First-principles data

crystal & symmetry & system & functional & remark & result \\
\hline
rhodium metal & #225 & freestanding [100]-oriented nanowire, 0.98 nm in diameter,, periodic cell containing 21 atoms & PBEsol on rescaled r2SCAN geometries & functionals differ widely on its moments & maximum atomic magnetic moment 0.00 Bohr magnetons \\
CoSi2 & Fm-3m & free-standing 1.04 nm diameter [100] nanowire, 36 atoms per repeat, as Co12Si24 & PBEsol on rescaled r2SCAN geometries & - & maximum atomic magnetic moment 0.82 Bohr magnetons; lowest site magnetic moment (largest moment taken as positive) -0.01 Bohr magnetons; net total of the atom-resolved magnetic moments (36-atom cell) 2.52 Bohr magnetons \\
CoSi & P213 & free-standing 1.1 nm thick (100) film, 20 atomic layers, both faces Co/Si-terminated and cut 0.87 Å above the next Co/Si layer & RPBE on rescaled r2SCAN geometries & functionals differ widely on its moments & maximum atomic magnetic moment 0.24 Bohr magnetons; lowest site magnetic moment (largest moment taken as positive) -0.02 Bohr magnetons; net total of the atom-resolved magnetic moments (20-atom cell) 1.04 Bohr magnetons \\
tungsten disilicide & #139 & free-standing (110) slab, 0.23 nm thick,, 1-atomic-layer slab & PBEsol on rescaled r2SCAN geometries & - & maximum atomic magnetic moment 1.33 Bohr magnetons; lowest site magnetic moment (largest moment taken as positive) -0.02 Bohr magnetons; net total of the atom-resolved magnetic moments (3-atom cell) 1.29 Bohr magnetons \\